r2SCAN+rVV10 predicts that the band of the O-H stretch of weakly hydrogen-bonded OH bonded to Si and Zn (one mode per cell) at the reacting site after the step Zn-O-H* + Hf(NMe2)4 → Zn-O-Hf(NMe2)3* + HNMe2 (earlier: ZnMe2 binds at O-H and loses Me as CH4, then H2O replaces the grafted group's Me with OH, releasing CH4) on Q³ α-cristobalite SiO2(101) surface (4.9 SiOH nm⁻²) (1.6 nm² cell) (remark: such values missed their lab check in r2SCAN+rVV10; the product may have lower forms) has a harmonic frequency ω of 3631 1/cm and a vibrational wavenumber in the harmonic approximation with hydrogen exchanged for deuterium of 2645 1/cm.